Formula  Symmetry  System  Method  Remark  m$_{e}$* [mₑ]
Sc4Se3Te3  C2/m  -  GLLB-SC  doubtful  0.64
RbKBa4Bi2O10  C2/m  -  r2SCAN+D4  -  0.76
ScAl$_{3}$As$_{4}$S$_{16}$  No. 82  -  MVS  -  0.83
Na$_{2}$CdSTe  No. 156  -  MS-PBEl  -  0.15
Cd2Zn3S4Se  Imm2  -  r2SCAN+rVV10  -  0.16
BaPbTi2O6  Pmm2  -  DFT-HSE06  -  0.83
TlSbF$_{6}$ (thallium hexafluoroantimonate)  No. 12  -  TASK  doubtful  1.58
Ga$_{6}$Se$_{5}$S  No. 8  2D sheet, 1 layer  rVV10  -  0.16
K$_{3}$Ag$_{2}$AuAs$_{2}$  No. 12  -  DFT-PBEsol  -  0.22
CsKCd$_{2}$P$_{2}$  No. 12  -  DFT-r2SCAN  -  0.08
RbCsSb₂S₄  No. 5  -  HSEsol  -  0.64
GaAl$_{4}$N$_{5}$  No. 71  -  GAM  -  0.51
CuAlSeTe  No. 9  -  DFT-HSE06  -  0.15
Ga$_{2}$SSe$_{2}$  No. 8  -  DFT-r2SCAN  -  0.20
GaSiGe$_{2}$C$_{3}$N  No. 6  -  DFT-PBEsol  -  0.36
Sb2Ge2O7  C2/m  -  DFT-r2SCAN  -  0.44